DFT results

With transition-state theory on rev-vdW-DF2//r2SCAN+rVV10 (no better than guessing on published processes), we obtain for the initial uptake of bis(ethylcyclopentadienyl)ruthenium after the inhibitor aniline (100 Pa; a full layer wherever it stays) on bare Ru(0001) versus methylated amorphous SiO₂ (a model of SiOCH), with 2.8 Si-CH₃ and 1.4 OH per nm² (gas-phase precursor at a pressure of 10 Pa) (remark: this method missed its lab check on sticking probabilities; first steps on ideal surfaces, not a film's selectivity; one patch of a glass that a learned potential made; the slab may have a lower form; this approach missed its lab check on selectivity; uptake on Ru(0001) may be too high; uptake on SiOCH is rough) a log10 of the Ru(0001)/SiOCH uptake rate ratio at 250 °C of 17.7 and a log10 of the Ru(0001)/SiOCH uptake rate ratio at 350 °C of 14.9.